| Compound | System | Theory | Remark | ¹⁷O QCC (C_Q) [MHz] |
|---|---|---|---|---|
| amorphous InGaZnO4 | O atom (bonded to 2 In and 1 Ga; 3.23 Å from the defect) at an O vacancy holding two H (charge 0; as two H on metals; the missing O was bonded to 2 In and 1 Zn; nearest metals In at 2.0 Å, In at 2.4 Å, Zn at 3.2 Å, Ga at 3.3 Å and Ga at 3.6 Å) | HSE06 on r2SCAN geometries | such values missed their lab check; a learned potential made the glass | 3.52 |